First-principles data

compound & space group & system & theory & remark & result \\
\hline
Nb$_{6}$CuAsP & P$\bar{6}$ & biaxial ε$_{∥}$ = +2.4%, (0001) plane & HSE & - & density of states N(E) averaged over approximately E$_{F}$ ± 0.2 eV 0.606 states/eV per atom; E$_{strained}$ − E$_{unstrained}$ 13.84 meV/atom; mean biaxial stress (tension positive) 6.192 GPa \\
C$_{16}$H$_{10}$HgN$_{4}$S$_{4}$ & C2 & external pressure of 3 GPa & TM & - & calculated lowest direct band-gap energy E$_{dir}$ 2.430 eV \\
γ-Ni & - & under biaxial strain of +1.5% in the (110) plane, other dimensions fixed & SevenNet-0 (machine-learned potential) & - & E$_{strained}$ − E$_{unstrained}$ 7.516 meV/atom; mean biaxial stress (tension positive) 7.166 GPa \\
ScZr$_{7}$ & Immm & - & OFR2 & doubtful: it includes the strain energy of another functional's geometry & E$_{f}$ 0.00 eV atom⁻¹ \\